Formula	Space group	measured	Functional	Remark	Formation energy per atom [eV/atom]
BaAu5Zn	I-4m2	-	BLYP	-	-0.5
Au4AgSn	Cmmm	-	HSE06	-	-0.1
Cu2Sn	P63/mmc	-	vdW-DF-C09	doubtful: it includes the strain energy of another functional's geometry	0.2
ordered Mg0.25Zn0.75Ni	P4/mmm	-	optB86b-vdW	-	-0.2
barium tungsten oxide (BaWO4)	I41/amd	BaWO4 (I41/a): formation enthalpy -407.7 kcal/mol (298 K)	PBEsol	-	-2.7
Ta2Sn3Se10	P-3m1	-	HSE06+D3(BJ)	doubtful: it includes the strain energy of another functional's geometry	-0.6
Hf3FeRh2	P4/mmm	-	HSE06	doubtful: it includes the strain energy of another functional's geometry	-0.7
SrAl2As2	R-3m	-	r²SCAN+rVV10	doubtful: it includes the strain energy of another functional's geometry	-0.8
Ti5Mn4Co	P4/mmm	-	PET-OMat-S (machine-learned potential)	-	-0.3
Ba4Al6O12Te	I-43m	-	MACE-MPA-0 (machine-learned potential)	-	-3.1
WRuCoSi3	Pmm2	-	vdW-DF-cx	doubtful: it includes the strain energy of another functional's geometry	-0.3
NbW2MoS8	P3m1	-	rVV10	-	-1.0